According to r²SCAN ΔSCF on r²SCAN+rVV10 geometries, a surface Zn atom (bonded to 4 O, and to F of the adsorbate; 1.0 Å below the adsorbate-free surface's top heavy atom) beside reacted NF3 (split into NO (with O from the slab, on O) and 3 × F (on Zn)) on hydroxylated wurtzite ZnO(0001) (5.6 bridging OH/nm²) (coverage 0.92 per nm²) (remark: its lab check passed, but had no case like this; the slab has an unscreened polarization field; the slab's own field lowers the top's lines by roughly 0.2 eV against the substrate's; other products may be lower) has a Zn 2p3/2 chemical shift referenced to the substrate's own Zn 2p3/2 line of 0.02 eV and a Zn 2p3/2 initial-state shift vs. the substrate line of -0.60 eV.